Computed values

DFT (r2SCAN) predicts that the (011) surface of CoIn2 (Fddd) has a r²SCAN adsorption energy E_ads of molecularly adsorbed H2O of -0.28 eV. r2SCAN+rVV10 predicts that Ga2SnI8 (C2/m, no. 12) has a ρ of 4.41 g/cm³, an energy above the convex hull of competing phases of 17 meV per atom and a cohesive energy E_c of 2.45 eV/atom.